DFT results

Q: What does HSE give for Mg8SSeTe6 in Pm ([010] axis strained uniaxially by +1%)?
A: The calculated smallest direct gap is 3.293 eV, the energy relative to the unstrained cell is 0.382 meV/atom and the uniaxial stress, positive in tension is 0.391 GPa.

Q: What does DSH give for Mg2LaTaO6 in C2/m?
A: The calculated smallest direct gap is 5.953 eV.

Q: What does PBEsol+SOC give for ordered In0.25Al0.75N in Amm2?
A: The calculated smallest direct gap is 1.912 eV.

Q: What does r²SCAN give for half-Heusler AsIrTi (ε_biax = +1% in the (001) plane)?
A: The calculated smallest direct gap is 1.002 eV.